Simulation summary

When As at a substitutional site paired with Zn at a substitutional site in diamond cubic silicon (space group Fd$\bar{3}$m) (charge +1, spin 1, about C3v symmetry, nucleus: Si with 4 Si at 2.36 to 2.37 Å, 5.94 Å from the atom with the most spin, mean of 6 alike) is calculated with r²SCAN on HSE06 geometries (remark: the ground state is unsure; probably depends on the cell's size; the isotropic part lacks core polarization), the isotropic HFCC of ²⁹Si is -5.36 MHz and the anisotropic ²⁹Si hyperfine constant b (A∥ = a + 2b) is -2.06 MHz.